Compound; Symmetry; experiment; Theory; Result
Hf3SiO8; Immm; -; r²SCAN; "ρ 8.551 g/cm3; mean nearest-neighbour distance 1.908 Å; cell parameter a 6.175 Å; length of lattice vector b 6.563 Å; c lattice constant 6.627 Å; mean Hf–neighbor distance (6 nearest neighbors) 2.070 Å"
NaScAsPO₇; P1, No. 1; -; HSE06; "ρ 3.455 g/cm3; mean nearest-neighbour distance 1.697 Å; cell parameter a 4.725 Å; length of lattice vector b 5.484 Å; c lattice constant 5.565 Å; mean As–neighbor distance (4 nearest neighbors) 1.689 Å"
Fr₈Hg₂As₃P; Pm, No. 6; -; HSE06; "ρ 5.784 g/cm3; mean nearest-neighbour distance 3.192 Å; cell parameter a 10.48 Å; length of lattice vector b 6.425 Å; c lattice constant 11.13 Å; conventional unit cell angle β 110.7 deg"
InS; Cmcm; InS (Pnnm): density 5.18 g/cm³; rev-vdW-DF2; "ρ 4.614 g/cm3; mean nearest-neighbour distance 2.544 Å; mean In–neighbor distance (4 nearest neighbors) 2.610 Å"